Calculated properties

unsupported (111) nanosheet comprising 5 cationic layers of m-ZrO2 (P21/c), F substituted for O at 2 F per O, 2 O replaced per 49 Å² on each face | r2SCAN+rVV10 (remark: not checked against measurements) | surface stress along the cell's 7.33 Å edge (positive if tensile): 1.91 N/m | surface stress perpendicular to the cell's 7.33 Å edge (positive if tensile): 1.36 N/m | magnitude of the shear surface stress along the cell's 7.33 Å edge: 0.03 N/m